Calculated properties

Task: estimate the r2SCAN result for tetragonal ScC (I4/mmm).
Answer: net magnetization 0.00 Bohr magnetons per atom

Task: estimate the r2SCAN result for defect chalcopyrite HgGa2Te4 (I-4).
Answer: net magnetization 0.00 Bohr magnetons per atom

Task: estimate the r2SCAN result for tetragonal LiAl12 (I4/mmm).
Answer: net magnetization 0.00 Bohr magnetons per atom

Q: What does r2SCAN give for monoclinic Sc3BC3 (C2/m)?
A: The net magnetization is 0.00 Bohr magnetons per atom.